Relaxed structures from a DFT study of interstitial H in amorphous In-Si oxide (In:Si = 5:1)

They can include metastable forms and reference structures, such as a clean host or a free molecule. Learned potentials proposed many of the starting structures, and made any amorphous part.

A periodic cell (HIn50O95Si10, charge +1), relaxed in r2SCAN:
156
Lattice="12.5959 0 0 0 12.5959 0 0 0 12.5959" pbc="T T T"
In 7.553 2.95 0.071
O 1.135 6.654 0.081
In 6.339 5.979 0.159
O 8.022 7.292 0.155
O 2.621 9.122 0.234
In 7.887 9.54 0.197
In 9.447 0.366 0.265
Si 0.042 1.536 0.513
O 4.528 7.045 0.546
O 9.953 9.156 0.57
O 11.036 1.707 0.7
O 2.833 4.078 0.788
O 9.249 4.104 0.75
O 0.025 9.968 0.839
In 10.043 6.956 1.022
In 4.563 9.305 1.004
O 4.738 11.519 1.241
O 6.275 4.125 1.356
O 11.846 4.717 1.442
In 1.129 8.241 1.583
O 8.12 1.612 1.679
O 2.177 11.914 1.685
In 1.258 4.994 1.778
O 0.824 1.754 1.924
In 4.465 3.216 1.866
O 9.674 11.749 2.116
O 11.734 7.711 2.241
Si 3.684 12.352 2.158
O 7.286 9.549 2.259
In 11.003 9.902 2.301
O 3.967 1.311 2.407
O 6.427 6.492 2.535
In 10.234 4.105 2.643
O 2.175 6.65 2.734
O 9.425 6.214 2.835
In 4.325 6.645 2.757
O 4.301 8.772 2.941
Si 7.784 2.034 3.199
In 7.926 11.323 3.223
Si 0.398 2.241 3.395
In 7.787 7.828 3.407
O 6.219 2.321 3.513
O 4.453 4.636 3.502
O 1.315 9.216 3.498
O 11.953 11.35 3.512
O 11.368 2.177 3.55
In 1.382 11.258 3.6
O 8.507 3.458 3.744
O 1.022 3.699 3.74
O 9.729 8.82 3.745
O 3.52 11.743 3.703
In 6.726 4.78 3.84
O 6.089 11.855 3.829
In 10.534 0.189 3.93
O 8.44 0.909 4.143
In 11.059 6.866 4.077
In 4.924 10.2 4.286
O 1.07 1.07 4.381
O 11.02 4.717 4.61
In 5.191 0.878 4.728
In 2.13 7.773 4.706
O 7.614 6.47 4.977
O 9.059 11.329 5.006
O 0.387 6.646 5.091
O 4.022 6.914 5.074
O 6.496 9.254 5.248
O 3.468 1.629 5.636
Si 2.049 0.874 5.683
In 0.422 4.557 5.702
In 4.146 4.903 5.713
O 3.362 9.544 5.7
In 9.902 9.604 5.678
In 10.005 3.221 5.788
O 6.028 4.142 5.763
O 1.984 11.812 5.817
O 10.512 0.965 5.883
O 10.659 7.607 6.086
O 11.534 10.577 6.331
O 4.55 11.688 6.444
In 8.456 0.243 6.469
O 6.378 1.055 6.451
O 2.396 4.279 6.58
In 8.743 6.823 6.623
Si 3.153 10.913 6.626
Si 6.934 9.59 6.78
O 11.868 3.168 6.858
O 1.37 1.438 7.024
O 9.385 4.892 6.989
In 4.173 7.941 7.022
O 8.372 8.835 6.96
O 2.1 7.528 7.114
In 12.535 7.467 7.087
O 8.67 2.348 7.155
O 7.197 11.123 7.192
In 11.913 1.041 7.368
In 6.609 2.96 7.377
O 0.127 5.566 7.805
O 4.34 6.044 7.842
O 5.84 8.913 7.822
Si 11.721 10.452 7.909
In 2.939 2.559 7.97
O 2.836 10.557 8.122
In 5.723 12.415 8.147
O 0.124 9.199 8.192
O 12.28 11.868 8.412
In 2.249 5.736 8.542
O 9.15 12.557 8.527
O 4.789 3.437 8.571
O 7.303 4.596 8.599
Si 8.89 4.907 8.553
O 10.339 10.02 8.723
O 9.071 6.514 8.827
In 12.07 3.809 8.913
O 3.968 0.796 8.953
O 6.848 1.587 9.125
O 1.678 3.696 9.187
O 11.385 1.763 9.301
H 10.548 9.208 9.299
In 9.071 1.876 9.363
In 1.893 9.3 9.416
O 9.821 3.958 9.463
In 5.47 5.413 9.541
O 1.535 0.789 9.86
O 1.4 7.276 9.935
O 6.235 11.288 9.871
In 8.584 11.217 9.97
O 3.793 8.537 10.078
In 5.855 9.058 10.079
Si 3.035 0.67 10.334
In 12.272 0.09 10.369
In 5.451 2.455 10.426
O 3.398 5.377 10.528
O 6.428 7.002 10.525
O 10.945 8.297 10.487
O 8.098 9.272 10.544
In 8.854 7.323 10.712
O 0.685 10.479 10.724
O 12.363 4.699 10.757
In 12.285 6.74 11.027
O 3.443 2.106 11.076
O 10.482 11.741 11.2
In 2.122 3.742 11.32
O 6.28 4.277 11.264
O 3.463 12.018 11.296
O 8.992 1.939 11.444
In 3.004 7.192 11.581
In 11.403 9.907 11.705
O 10.366 6.105 11.788
In 5.751 11.993 11.921
O 0.436 2.749 12.125
O 5.856 9.756 12.121
O 6.006 1.455 12.164
In 10.969 3.902 12.174
O 7.922 11.624 12.184
O 0.348 0.118 12.399
In 1.771 11.075 12.428

A periodic cell (HIn50O95Si10, charge +1), relaxed in HSE06:
156
Lattice="12.5959 0 0 0 12.5959 0 0 0 12.5959" pbc="T T T"
In 6.311 5.984 0.047
In 7.549 2.946 0.062
O 1.146 6.669 0.082
O 8.013 7.284 0.122
In 7.869 9.528 0.211
In 9.447 0.375 0.258
O 2.596 9.126 0.255
Si 0.077 1.575 0.472
O 11.064 1.74 0.573
O 4.532 7.045 0.551
O 9.939 9.171 0.58
O 9.279 4.063 0.744
O 2.869 4.088 0.811
O 0.008 9.973 0.85
In 4.533 9.31 0.984
In 10.005 7.013 1.079
O 4.719 11.511 1.221
O 6.257 4.164 1.268
O 11.881 4.694 1.502
In 1.113 8.238 1.593
O 8.105 1.616 1.67
O 2.166 11.894 1.69
In 1.289 4.972 1.794
O 0.808 1.748 1.912
In 4.507 3.221 1.88
O 9.691 11.78 2.12
Si 3.674 12.359 2.135
O 3.943 1.319 2.311
O 11.722 7.747 2.278
O 7.336 9.576 2.28
In 10.989 9.913 2.315
O 6.447 6.509 2.621
In 10.218 4.116 2.657
O 2.188 6.642 2.726
In 4.346 6.641 2.737
O 9.451 6.197 2.857
O 4.364 8.763 2.918
Si 7.766 2.044 3.187
In 7.944 11.362 3.221
Si 0.388 2.227 3.383
O 11.362 2.151 3.525
O 6.194 2.286 3.49
O 4.48 4.642 3.495
In 7.731 7.892 3.502
O 1.367 9.205 3.496
O 11.952 11.334 3.534
In 1.385 11.242 3.591
O 8.456 3.481 3.71
O 3.531 11.757 3.682
O 1.011 3.679 3.751
O 9.714 8.82 3.767
O 6.1 11.839 3.833
In 6.762 4.841 3.907
In 10.545 0.191 3.952
O 8.447 0.931 4.129
In 11.044 6.859 4.096
In 4.925 10.199 4.258
O 1.064 1.058 4.368
O 10.999 4.683 4.637
In 5.212 0.852 4.739
In 2.119 7.735 4.699
O 7.676 6.491 5.035
O 9.066 11.35 5.012
O 0.368 6.617 5.077
O 4.01 6.887 5.065
O 6.493 9.239 5.238
Si 2.07 0.867 5.648
O 3.479 1.622 5.571
In 0.421 4.545 5.703
In 4.114 4.869 5.67
O 3.404 9.55 5.682
In 9.895 9.615 5.68
In 10.02 3.23 5.845
O 6.003 4.148 5.766
O 1.999 11.805 5.792
O 10.525 0.972 5.903
O 10.673 7.617 6.098
O 11.529 10.555 6.337
O 6.394 1.047 6.446
In 8.458 0.245 6.481
O 4.542 11.709 6.462
O 2.391 4.258 6.568
Si 3.162 10.907 6.611
In 8.785 6.836 6.685
Si 6.922 9.577 6.776
O 11.888 3.169 6.882
O 1.397 1.431 6.993
O 9.413 4.909 7.043
O 2.09 7.528 7.041
In 4.168 7.924 6.983
O 8.37 8.842 6.953
O 8.66 2.351 7.149
In 12.549 7.462 7.078
O 7.173 11.111 7.172
In 11.947 1.042 7.364
In 6.592 2.952 7.365
O 0.14 5.567 7.801
O 5.83 8.885 7.809
O 4.287 6.057 7.862
Si 11.729 10.44 7.91
In 2.912 2.556 7.998
O 2.815 10.521 8.089
In 5.73 12.408 8.149
O 0.129 9.188 8.193
O 12.277 11.864 8.401
O 7.267 4.613 8.549
In 2.234 5.737 8.542
O 9.099 12.542 8.548
O 4.767 3.419 8.558
Si 8.856 4.894 8.584
O 10.355 10.019 8.733
O 3.965 0.777 8.94
In 12.064 3.804 8.924
O 9.032 6.495 8.895
O 6.83 1.584 9.091
O 1.673 3.714 9.21
O 11.385 1.753 9.284
H 10.575 9.223 9.308
In 9.054 1.858 9.368
In 1.887 9.316 9.431
O 9.759 3.921 9.485
In 5.441 5.393 9.514
O 1.538 0.794 9.828
O 1.407 7.276 9.92
O 6.231 11.272 9.876
In 8.566 11.213 10.008
O 3.764 8.59 10.138
In 5.837 9.044 10.094
Si 3.033 0.657 10.316
In 12.278 0.087 10.354
In 5.465 2.434 10.409
O 3.387 5.383 10.549
O 10.984 8.31 10.506
O 8.091 9.254 10.548
O 6.298 6.986 10.554
O 12.27 4.72 10.732
In 8.965 7.366 10.75
O 0.681 10.481 10.736
O 3.458 2.091 11.045
In 12.316 6.748 11.047
O 6.287 4.251 11.197
O 10.497 11.739 11.205
In 2.208 3.738 11.34
O 3.44 12.011 11.285
O 8.885 1.85 11.428
In 3.008 7.199 11.585
In 11.405 9.922 11.725
O 10.421 6.17 11.88
In 5.758 11.987 11.923
O 5.997 1.435 12.14
O 0.512 2.823 12.148
O 5.856 9.752 12.132
In 11.021 3.958 12.236
O 7.932 11.599 12.188
O 0.399 0.166 12.354
In 1.767 11.081 12.429

A periodic cell (HIn50O95Si10, charge -1), relaxed in r2SCAN:
156
Lattice="12.5959 0 0 0 12.5959 0 0 0 12.5959" pbc="T T T"
O 8.012 7.301 0.119
In 9.489 0.361 0.235
In 7.435 2.876 0.161
O 2.578 9.056 0.18
In 7.886 9.556 0.155
O 1.005 3.043 0.272
In 6.464 5.878 0.322
O 11.149 1.926 0.414
O 4.623 7.028 0.39
Si 0.169 1.69 0.566
O 9.919 9.234 0.628
O 9.036 4.237 0.714
In 10.373 7.065 0.86
O 12.578 10.329 0.908
In 4.575 9.185 0.973
O 4.762 11.395 1.238
O 3.273 4.458 1.297
O 11.674 5.113 1.421
O 6.305 4.035 1.521
In 0.984 8.402 1.485
O 8.2 1.633 1.741
In 1.187 4.832 1.651
O 2.21 11.814 1.74
O 3.864 1.267 1.999
O 0.508 1.412 2.143
Si 3.727 12.302 2.101
In 4.558 3.113 2.207
O 7.078 9.468 2.184
O 9.677 11.842 2.172
In 10.976 10.048 2.345
In 4.11 6.284 2.376
O 6.317 6.46 2.472
O 1.986 6.708 2.495
O 11.715 8.025 2.505
In 10.107 4.283 2.564
O 9.49 6.416 2.687
O 4.161 8.549 2.889
In 7.828 7.76 3.195
Si 7.768 2.025 3.255
In 8.062 10.987 3.339
O 1.403 9.367 3.359
O 6.162 2.118 3.55
Si 0.226 2.261 3.479
O 11.187 2.304 3.627
O 0.914 3.719 3.632
In 1.341 11.364 3.615
O 8.421 3.526 3.706
O 4.523 4.652 3.726
O 9.406 9.192 3.737
O 11.914 11.4 3.698
O 3.687 11.82 3.689
In 6.7 4.853 3.894
O 6.256 11.68 3.924
In 10.478 0.252 3.97
In 11.152 6.836 4.062
In 4.94 10.054 4.073
O 8.478 1.029 4.295
In 2.229 7.839 4.352
O 0.886 1.237 4.591
O 11.014 4.777 4.579
O 7.675 6.485 4.841
In 5.236 0.618 4.861
O 0.533 6.726 5.096
O 9.194 11.399 5.14
O 3.846 6.918 5.173
O 3.497 1.7 5.333
O 6.369 9.179 5.254
Si 2.111 0.994 5.649
O 3.382 9.649 5.632
In 10.065 3.171 5.736
In 0.468 4.658 5.713
O 1.998 11.918 5.699
In 4.198 4.952 5.85
In 9.986 9.632 5.798
O 6.118 4.223 5.853
O 10.612 0.953 5.955
O 10.616 7.568 5.966
O 12.119 9.854 6.235
In 8.485 0.232 6.528
O 6.412 1.04 6.53
In 8.731 6.798 6.531
O 2.397 4.297 6.644
Si 3.106 10.981 6.58
O 4.456 11.856 6.562
Si 6.865 9.567 6.745
O 11.96 3.188 6.809
O 9.379 4.854 6.926
O 8.276 8.768 6.897
In 12.572 7.643 7.001
In 4.093 8.021 6.972
O 1.566 1.461 7.09
O 8.725 2.337 7.159
O 7.152 11.099 7.155
In 12.078 1.052 7.344
In 6.658 2.96 7.382
O 2.078 7.757 7.491
O 0.091 5.663 7.766
O 4.357 6.101 7.787
O 5.745 8.971 7.804
Si 11.848 10.313 7.785
O 10.238 10.239 7.932
O 2.618 10.604 8.023
In 2.915 2.648 8.163
O 12.376 11.774 8.244
In 5.76 12.431 8.226
Si 8.917 4.918 8.496
In 2.255 5.837 8.541
O 4.817 3.485 8.557
O 7.337 4.606 8.617
O 12.468 9.053 8.615
O 9.031 12.556 8.589
O 9.12 6.523 8.739
In 12.076 3.825 8.857
O 4.052 0.918 9.101
O 6.882 1.67 9.156
O 11.421 1.712 9.242
O 1.641 3.86 9.292
In 9.069 1.845 9.359
O 9.821 3.946 9.424
In 1.859 9.222 9.362
In 5.512 5.456 9.483
In 9.194 10.866 9.692
O 1.583 0.939 9.797
O 5.953 11.291 9.91
O 1.368 7.184 10.048
O 3.751 8.564 10.048
In 5.794 9.158 10.01
In 12.383 0.021 10.303
O 6.455 7.111 10.278
Si 3.041 0.794 10.425
In 5.459 2.515 10.431
O 3.584 5.408 10.414
H 10.573 9.114 10.369
O 8.084 9.32 10.461
In 8.565 7.264 10.619
O 0.743 10.569 10.721
O 12.147 4.279 10.871
O 3.432 2.266 11.125
In 12.418 6.334 11.142
O 10.576 11.787 11.176
O 6.341 4.327 11.33
In 2.244 3.966 11.412
O 3.41 12.157 11.407
O 9.02 2.076 11.463
O 10.266 6.245 11.463
In 3.059 7.165 11.518
In 11.523 9.752 11.736
In 10.441 3.778 11.897
In 5.803 11.954 11.936
O 6.025 1.43 12.107
O 5.855 9.704 12.086
O 0.557 0.406 12.275
O 1.553 5.775 12.321
In 1.77 11.145 12.443
O 7.906 11.653 12.376
O 12.253 7.856 12.491

A periodic cell (HIn50O95Si10, charge -1), relaxed in HSE06:
156
Lattice="12.5959 0 0 0 12.5959 0 0 0 12.5959" pbc="T T T"
O 7.967 7.287 0.093
In 9.477 0.344 0.242
In 7.427 2.864 0.155
O 0.986 3.062 0.236
O 2.572 9.063 0.192
In 7.89 9.538 0.151
In 6.445 5.862 0.325
O 11.152 1.912 0.402
O 4.608 7.01 0.389
Si 0.173 1.703 0.557
O 9.926 9.225 0.637
O 9.064 4.206 0.697
In 10.407 7.081 0.86
O 12.58 10.335 0.921
In 4.56 9.179 0.954
O 4.75 11.386 1.216
O 3.257 4.457 1.365
O 6.272 4.016 1.468
O 11.694 5.141 1.471
In 0.99 8.421 1.501
O 8.184 1.627 1.733
In 1.191 4.84 1.651
O 2.213 11.838 1.746
O 3.917 1.259 1.998
O 0.523 1.46 2.13
Si 3.74 12.3 2.098
In 4.56 3.117 2.239
O 7.129 9.456 2.184
O 9.675 11.841 2.188
In 4.119 6.282 2.381
In 10.972 10.053 2.355
O 6.332 6.432 2.476
O 1.996 6.72 2.489
O 11.729 8.047 2.537
In 10.098 4.31 2.559
O 9.508 6.439 2.665
O 4.208 8.543 2.869
Si 7.772 2.038 3.247
In 7.843 7.749 3.177
In 8.072 10.977 3.343
O 1.452 9.371 3.363
Si 0.232 2.269 3.485
O 6.171 2.111 3.561
O 11.201 2.288 3.643
In 1.346 11.361 3.608
O 8.392 3.556 3.652
O 0.903 3.729 3.659
O 4.551 4.666 3.742
O 11.924 11.417 3.679
O 3.705 11.805 3.678
O 9.411 9.202 3.756
In 6.706 4.873 3.936
O 6.267 11.66 3.924
In 10.483 0.252 3.99
In 11.154 6.831 4.064
In 4.939 10.043 4.074
O 8.512 1.078 4.298
In 2.211 7.814 4.347
O 0.916 1.233 4.57
O 10.986 4.773 4.576
O 7.707 6.499 4.836
In 5.258 0.599 4.861
O 0.526 6.717 5.102
O 3.819 6.916 5.182
O 9.191 11.413 5.15
O 3.518 1.677 5.309
O 6.344 9.175 5.272
Si 2.131 0.986 5.633
O 3.395 9.65 5.638
In 0.475 4.655 5.72
O 2.009 11.914 5.686
In 10.082 3.16 5.754
In 9.97 9.635 5.807
O 6.105 4.231 5.872
In 4.191 4.959 5.86
O 10.632 0.952 5.974
O 10.62 7.57 5.963
O 12.096 9.859 6.231
In 8.486 0.229 6.543
O 6.418 1.026 6.532
In 8.747 6.801 6.537
O 2.399 4.293 6.64
Si 3.108 10.978 6.579
O 4.446 11.864 6.58
O 11.966 3.196 6.814
Si 6.85 9.56 6.754
O 9.355 4.848 6.92
O 8.264 8.764 6.891
In 12.571 7.639 7.003
In 4.081 8.021 6.967
O 1.58 1.463 7.069
O 8.721 2.329 7.152
O 7.137 11.091 7.16
In 12.1 1.054 7.352
In 6.649 2.948 7.374
O 2.073 7.75 7.498
O 0.093 5.663 7.76
O 4.338 6.105 7.786
O 5.727 8.965 7.809
Si 11.845 10.311 7.781
O 10.239 10.23 7.939
O 2.599 10.589 8.009
In 2.904 2.651 8.171
O 12.36 11.772 8.249
In 5.754 12.423 8.234
Si 8.892 4.902 8.487
In 2.245 5.844 8.546
O 4.802 3.478 8.552
O 7.316 4.59 8.607
O 12.476 9.054 8.599
O 9.01 12.54 8.607
O 9.095 6.5 8.743
In 12.061 3.83 8.853
O 4.047 0.922 9.104
O 6.871 1.671 9.141
O 11.432 1.712 9.235
O 1.624 3.865 9.286
In 9.05 1.832 9.352
O 9.796 3.923 9.406
In 1.855 9.226 9.369
In 5.501 5.459 9.472
In 9.238 10.855 9.707
O 1.581 0.944 9.793
O 5.917 11.281 9.917
In 5.778 9.157 10.015
O 1.355 7.182 10.054
O 3.73 8.577 10.081
O 6.448 7.125 10.221
In 12.389 0.02 10.307
Si 3.038 0.802 10.424
In 5.457 2.519 10.417
O 3.571 5.414 10.401
H 10.611 9.176 10.363
O 8.109 9.325 10.473
In 8.544 7.263 10.616
O 0.748 10.573 10.736
O 12.09 4.309 10.854
O 3.43 2.28 11.111
In 12.412 6.343 11.157
O 10.584 11.802 11.189
O 6.329 4.331 11.308
In 2.233 3.964 11.385
O 3.392 12.173 11.411
O 9.016 2.055 11.456
O 10.274 6.331 11.465
In 3.047 7.157 11.517
In 11.538 9.756 11.76
In 10.44 3.71 11.887
In 5.818 11.946 11.936
O 6.047 1.416 12.06
O 5.86 9.691 12.091
O 0.565 0.418 12.272
O 1.558 5.755 12.309
O 7.905 11.637 12.398
O 12.281 7.863 12.511
In 1.774 11.159 12.451

A periodic cell (HIn50O95Si10, charge -1), relaxed in r2SCAN:
156
Lattice="12.5959 0 0 0 12.5959 0 0 0 12.5959" pbc="T T T"
In 9.628 0.32 0.117
O 7.954 7.238 0.077
In 7.854 9.439 0.117
In 7.41 2.772 0.216
O 2.561 9.052 0.17
O 7.777 11.657 0.178
O 1.053 2.999 0.275
O 11.181 1.91 0.368
In 6.431 5.81 0.385
O 4.605 7 0.4
Si 0.193 1.664 0.563
O 9.897 9.204 0.612
O 9.017 4.065 0.773
In 10.407 7.038 0.86
In 4.547 9.152 0.946
O 12.546 10.311 0.909
O 11.644 5 1.3
O 4.82 11.392 1.285
O 3.264 4.483 1.403
O 6.282 3.987 1.534
In 0.976 8.388 1.471
In 1.179 4.824 1.65
O 2.237 11.81 1.738
O 7.916 1.436 1.904
O 3.926 1.26 1.983
O 0.483 1.39 2.148
O 9.736 11.915 2.067
Si 3.746 12.303 2.117
O 7.14 9.546 2.161
In 4.532 3.13 2.301
In 4.101 6.319 2.442
O 11.742 7.932 2.434
In 10.915 9.996 2.369
In 7.623 11.672 2.354
O 6.334 6.51 2.504
O 1.971 6.715 2.498
In 10.109 4.304 2.601
O 9.443 6.387 2.625
O 4.193 8.577 2.874
In 7.833 7.885 3.257
O 1.399 9.371 3.33
Si 7.672 2.087 3.387
Si 0.165 2.243 3.478
O 11.129 2.282 3.622
O 0.847 3.709 3.62
In 1.302 11.361 3.596
O 6.08 2.185 3.717
O 8.35 3.588 3.668
O 11.878 11.378 3.663
O 3.707 11.822 3.7
O 4.564 4.687 3.774
O 9.673 8.885 3.82
O 6.309 11.745 3.89
In 10.383 0.172 3.991
In 6.718 4.957 3.96
In 5.008 10.077 4.04
In 10.984 6.964 4.096
O 8.488 1.183 4.43
In 2.148 7.84 4.373
O 0.843 1.232 4.595
O 10.95 4.814 4.583
In 5.191 0.598 4.904
O 7.752 6.553 4.86
O 0.457 6.743 5.086
O 3.795 6.905 5.13
O 9.167 11.379 5.082
O 3.453 1.708 5.33
O 6.313 9.114 5.27
Si 2.073 0.987 5.642
O 3.381 9.652 5.597
In 10.038 3.122 5.729
In 0.404 4.679 5.683
O 1.982 11.911 5.674
In 9.96 9.656 5.776
O 6.15 4.319 5.921
In 4.187 4.951 5.869
O 10.618 0.927 5.955
O 10.609 7.57 6.1
O 12.166 9.844 6.198
In 8.47 0.175 6.494
O 6.39 1.038 6.547
O 2.365 4.303 6.622
In 8.735 6.804 6.607
Si 3.092 10.969 6.555
O 4.437 11.856 6.56
Si 6.833 9.556 6.739
O 11.938 3.18 6.794
O 9.338 4.816 6.933
In 4.082 8.021 6.912
O 8.243 8.777 6.943
In 12.553 7.625 7.014
O 1.549 1.436 7.097
O 7.107 11.093 7.13
O 8.726 2.294 7.191
In 12.066 1.039 7.335
In 6.67 2.954 7.376
O 2.07 7.747 7.467
Si 11.894 10.304 7.735
O 0.076 5.644 7.776
O 4.339 6.112 7.772
O 5.695 8.99 7.8
O 10.278 10.23 7.869
O 2.605 10.587 7.998
In 2.918 2.632 8.125
O 12.395 11.762 8.229
In 5.768 12.436 8.235
O 4.807 3.474 8.532
Si 8.913 4.864 8.51
In 2.237 5.817 8.506
O 12.474 9.057 8.609
O 8.977 12.501 8.591
O 7.335 4.569 8.666
In 12.052 3.798 8.842
O 9.141 6.469 8.77
O 4.05 0.897 9.099
O 6.87 1.664 9.167
O 11.413 1.667 9.244
O 1.627 3.824 9.251
In 1.86 9.201 9.346
In 9.058 1.797 9.363
O 9.823 3.897 9.438
In 5.492 5.442 9.466
In 9.227 10.764 9.588
O 1.587 0.929 9.818
O 5.989 11.274 9.912
O 1.367 7.156 10.028
In 5.764 9.142 9.981
O 3.728 8.564 10.083
O 6.444 7.122 10.179
H 10.575 9.131 10.328
In 12.399 12.583 10.279
Si 3.05 0.791 10.427
In 5.46 2.533 10.432
O 3.564 5.376 10.391
O 8.095 9.304 10.493
In 8.525 7.197 10.617
O 0.734 10.56 10.717
O 12.165 4.246 10.861
O 3.437 2.263 11.121
In 12.414 6.304 11.114
O 10.543 11.742 11.139
In 2.182 3.93 11.348
O 6.328 4.317 11.345
O 3.419 12.149 11.418
O 8.999 1.984 11.488
O 10.251 6.19 11.483
In 3.05 7.121 11.512
In 11.518 9.723 11.73
In 5.713 11.928 11.905
In 10.483 3.799 11.974
O 6.018 1.379 12.071
O 5.826 9.693 12.064
O 0.546 0.365 12.275
O 1.549 5.737 12.309
O 12.261 7.843 12.435
In 1.746 11.123 12.453

A periodic cell (HIn50O95Si10, charge -1), relaxed in HSE06:
156
Lattice="12.5959 0 0 0 12.5959 0 0 0 12.5959" pbc="T T T"
O 7.907 7.227 0.046
In 9.636 0.303 0.117
In 7.862 9.425 0.111
In 7.417 2.742 0.223
O 1.044 3.008 0.236
O 2.557 9.061 0.184
O 7.782 11.648 0.181
O 11.194 1.892 0.36
In 6.411 5.791 0.373
O 4.588 6.983 0.395
Si 0.206 1.669 0.553
O 9.907 9.193 0.623
O 9.031 4.031 0.78
In 10.444 7.054 0.864
In 4.539 9.143 0.924
O 12.549 10.309 0.919
O 11.647 4.981 1.307
O 4.801 11.382 1.263
O 6.244 3.957 1.462
O 3.249 4.475 1.463
In 0.984 8.405 1.488
In 1.183 4.822 1.644
O 2.235 11.827 1.746
O 7.899 1.426 1.917
O 3.963 1.251 1.996
O 0.508 1.432 2.136
O 9.73 11.921 2.077
Si 3.753 12.298 2.118
O 7.2 9.535 2.153
In 4.539 3.128 2.322
In 7.626 11.662 2.341
In 4.108 6.314 2.438
In 10.909 9.999 2.376
O 6.352 6.475 2.496
O 1.976 6.72 2.49
O 11.756 7.945 2.46
In 10.096 4.318 2.611
O 9.47 6.404 2.609
O 4.246 8.566 2.85
In 7.857 7.863 3.223
O 1.442 9.367 3.34
Si 7.669 2.093 3.391
Si 0.171 2.253 3.478
O 11.141 2.271 3.618
O 8.312 3.611 3.627
O 0.832 3.724 3.635
In 1.302 11.35 3.592
O 11.884 11.392 3.64
O 6.083 2.178 3.733
O 3.718 11.801 3.692
O 4.588 4.701 3.782
O 9.679 8.89 3.835
O 6.305 11.735 3.862
In 10.39 0.179 4.008
In 6.719 4.976 4.002
In 4.999 10.067 4.038
In 10.981 6.97 4.106
O 8.515 1.225 4.442
In 2.123 7.805 4.369
O 0.861 1.237 4.579
O 10.927 4.811 4.58
In 5.207 0.58 4.904
O 7.768 6.573 4.854
O 0.444 6.735 5.099
O 3.769 6.906 5.137
O 9.192 11.406 5.123
O 3.468 1.687 5.308
O 6.282 9.13 5.289
Si 2.086 0.983 5.626
O 3.385 9.653 5.602
In 0.406 4.676 5.692
O 1.986 11.909 5.661
In 10.05 3.115 5.752
In 9.941 9.658 5.789
O 6.129 4.32 5.937
In 4.176 4.959 5.873
O 10.641 0.949 5.965
O 10.607 7.569 6.105
O 12.132 9.848 6.201
In 8.474 0.185 6.517
O 6.392 1.027 6.551
O 2.365 4.303 6.618
In 8.737 6.813 6.608
Si 3.091 10.968 6.55
O 4.429 11.861 6.568
Si 6.813 9.561 6.749
O 11.941 3.197 6.804
O 9.304 4.819 6.915
In 4.069 8.023 6.907
O 8.225 8.777 6.93
In 12.547 7.622 7.025
O 1.56 1.44 7.078
O 7.098 11.092 7.145
O 8.719 2.292 7.192
In 12.084 1.046 7.342
In 6.658 2.944 7.373
O 2.064 7.742 7.474
Si 11.881 10.303 7.738
O 0.078 5.647 7.776
O 4.323 6.118 7.768
O 5.675 8.989 7.804
O 10.27 10.213 7.892
O 2.59 10.578 7.985
In 2.907 2.635 8.134
O 12.372 11.762 8.232
In 5.76 12.431 8.241
O 4.791 3.466 8.529
Si 8.889 4.851 8.493
In 2.228 5.824 8.508
O 12.482 9.06 8.599
O 8.974 12.502 8.613
O 7.315 4.557 8.653
In 12.035 3.803 8.845
O 9.116 6.451 8.768
O 4.047 0.898 9.096
O 6.862 1.666 9.159
O 11.431 1.667 9.24
O 1.611 3.828 9.247
In 1.858 9.206 9.347
In 9.044 1.799 9.37
O 9.807 3.881 9.403
In 5.484 5.451 9.455
In 9.253 10.773 9.609
O 1.593 0.928 9.815
O 5.957 11.265 9.915
O 1.354 7.158 10.033
In 5.746 9.142 9.985
O 6.445 7.142 10.124
O 3.709 8.578 10.113
H 10.621 9.139 10.338
In 12.412 12.582 10.28
Si 3.056 0.796 10.423
In 5.466 2.543 10.425
O 3.55 5.389 10.37
O 8.13 9.312 10.507
In 8.514 7.199 10.611
O 0.745 10.562 10.731
O 12.121 4.276 10.849
O 3.442 2.273 11.104
In 12.414 6.314 11.125
O 10.56 11.744 11.149
In 2.183 3.93 11.322
O 6.301 4.338 11.306
O 3.414 12.162 11.42
O 9.004 1.964 11.497
O 10.258 6.246 11.497
In 3.038 7.114 11.507
In 11.54 9.718 11.747
In 5.718 11.923 11.903
O 6.039 1.368 12.034
In 10.52 3.783 12.027
O 5.835 9.685 12.066
O 0.559 0.369 12.272
O 1.557 5.716 12.297
O 12.29 7.839 12.46
In 1.754 11.133 12.461
